When the recoil ejection of O from the surface of fluorinated rutile SnO2(110), with 4.7 terminal F and 4.7 bridging F per nm² (kick along the outward normal to the O atom, which has 3 O-Sn bonds to the surface and lies 2.02 Å below the highest atom, 1.29 nm² cell at 0 K) is calculated with DFT-r2SCAN, the pre-kick mean O-Sn bond length to the surface is 2.07 angstrom, the q(O) of the kicked atom (Bader partitioning, before recoil) is -1.27 e and the average Bader charge on the bonded Sn neighbours prior to recoil is 2.61 e.